GaAl4As4Sb (R3m) was studied in r2SCAN+D3(BJ)-ATM, where its volume equals 23.8 Å³ per atom.